- MoSi$_2$ (I4/mmm), free-standing 1.65 nm diameter [110] nanowire, 72 atoms per repeat, as Mo24Si48, 300 K, current along the wire: DFT (r2SCAN) (remark: not checked against measurements) ballistic conductance (Fermi level shifted by +0.2 eV) 7.06 G₀